DFT results

crystal; space group; system; method; remark; result
interstitial O at the Σ9 (221)[1-10] symmetric tilt grain boundary in CsCl-type RuAl; -; 3.75 solute atoms per nm²; DFT-r2SCAN; -; "shortest O-Al distance 1.87 Å; shortest O-Ru distance 2.09 Å; Bader charge of the O solute -1.42 e; expansion normal to the boundary, relative to the clean one 0.19 Å"
interstitial O at the Σ7 (321)[-111] symmetric tilt grain boundary in CsCl-type NiAl; -; GB solute coverage = 1.09 atoms nm⁻²; DFT-r2SCAN; the solute changed the boundary's structure; "shortest O-Al distance 1.82 Å; shortest O-Ni distance 1.92 Å; Bader charge of the O solute -1.73 e; expansion normal to the boundary, relative to the clean one 0.13 Å"
CuAl2; I4/mcm, no. 140; one O atom captured by the Al monovacancy, O coordinated by 3 Al; DFT-r2SCAN; -; "shortest O-Al distance 1.81 Å; distance of O from the nearest ideal Al site (an occupied one) 1.69 Å; distance of O from the nearest vacated Al site 2.0 Å"
TiAl3; I4/mmm, no. 139; O_i migration, highest TS for 2D diffusion in the (001) plane, O coordination: 3 Al + 1 Ti; DFT-r2SCAN; -; "shortest O-Al distance 1.77 Å; shortest O-Ti distance 1.99 Å; distance of O from the nearest ideal Al site 1.46 Å; length of O's hop 1.53 Å"
Al/O/Al sandwich with fcc (111) leads and an O coverage of 8 atoms/nm²; -; stacking from bottom to top, close-packed rows parallel, leads aligned; DFT-r2SCAN; an idealized interface; shortest O-Al distance 1.86 Å
RhAl; Pm-3m, no. 221; one O atom captured by the Rh monovacancy, O with 4 Al and 1 Rh neighbors; DFT-r2SCAN; -; "shortest O-Al distance 1.99 Å; shortest O-Rh distance 2.12 Å; distance of O from the nearest ideal Rh site (a vacated one) 1.14 Å"
NbAl3; I4/mmm, no. 139; O interstitial (O_i), energetically preferred site, O with 5 Al and 1 Nb neighbors; DFT-r2SCAN; -; "shortest O-Al distance 1.98 Å; shortest O-Nb distance 2.17 Å; distance of O from the nearest ideal Al site 1.92 Å"
Ti2AlC; P63/mmc; O migration by the interstitial mechanism, at the highest saddle for diffusion within the (001) plane, O next to 1 Al and 2 Ti; DFT-r2SCAN; -; "shortest O-Al distance 1.80 Å; shortest O-Ti distance 1.98 Å; distance of O from the nearest ideal Al site 1.59 Å; length of O's hop 1.81 Å"
Ni2Al3; P-3m1, no. 164; O interstitial (O_i), most stable site, O next to 4 Al, host Ni displaced off the lattice sites; DFT-r2SCAN; -; "shortest O-Al distance 1.83 Å; distance of O from the nearest ideal Ni site (a vacated one) 1.33 Å"